L12-ordered NiPt3; r2SCAN; heat of formation: -0.1 eV/atom
O5V3 [Cmc2_1]; r²SCAN+U; heat of formation: -2.5 eV/atom [experimental value: O5V3 (P2/c): formation enthalpy = -465 kcal/mol (298 K)]
Se5Sn2Sr [Pna2_1]; r2SCAN; heat of formation: -0.9 eV/atom
Pt2TiGe [Imm2], no spin; r2SCAN; heat of formation: -0.7 eV/atom